With PBEsol+D3(BJ), we obtain for K2SnCl4I2 in I4/mmm (on the lattice of Rb2SnCl4I2) a computed band gap of 0.98 eV.
With LDA (VWN), we obtain for 1T-tantalum ditelluride in P-3m1 a density of states within about 0.2 eV of the Fermi level of 0.623 states/eV per atom and a mean Fermi velocity of 4.889 10⁵ m/s.
With DFT (PBEsol), we obtain for Hf2TaSi2Ge in Cmmm a lowest optical phonon at the zone centre (negative if imaginary) of 27.72 cm⁻¹.
Calculations on W3SnSe8 in P-6m2 with DFT (r2SCAN) yield a density of states within about 0.4 eV of the Fermi level of 0.173 states/eV per atom.
Calculations on AgHgPS2O2 in C2 with GW (G0W0 from r²SCAN) yield a computed smallest direct gap of 3.454 eV.
Calculations on NaLiGeTeO6 in R3 (+1% biaxial strain in the (0001) plane) with DFT (PBEsol) (remark: doubtful) yield a hole mass (harmonic mean over directions) of 4.526 m_e.
With DFT (r2SCAN), we obtain for Hf2Ti2BiSb in I4mm a formation energy of -0.38 eV/atom.
Calculations on YRu4Si6 in I-42m with DFT (r2SCAN) yield a lattice constant a of 6.325 Å, a lattice constant c of 8.839 Å, a density of 6.215 g/cm³, a mean distance to the nearest neighbour of 2.395 Å, a shortest distance from Y to its first shell of neighbours of 3.031 Å and a longest distance from Y to its first shell of neighbours of 3.324 Å.
Calculations on HgIn2O4 in Fd-3m with DFT (LDA) yield a volume of 13.9 Å³/atom.
With DFT (LDA), we obtain for TiRu2Ni in I-4m2 (remark: doubtful: it includes the strain energy of another functional's geometry) a formation energy of -0.24 eV/atom.
With HISS, we obtain for Y2AuPd3 in P4mm (+1.5% uniaxial strain along [100]) a volume of 19.7 Å³/atom.
With DFT (r2SCAN), we obtain for TiZr3C3 in R3m (on the lattice of TiNb3C3) a density of states within about 0.2 eV of the Fermi level of 0.267 states/eV per atom.